Computed values

adsorbate-free Ir(111), Cl atom (bonded to W; Cl-W 2.31 Å) of intact adsorbed WCl6, surface coverage 0.98 nm⁻² by r2SCAN ΔSCF on r2SCAN+rVV10 geometries (remark: its lab check passed, but had no case like this; at best metastable, as a reacted form is lower) => E_B(Cl 2p3/2) (E_F = 0, calibrated to one experimental line) 197.84 eV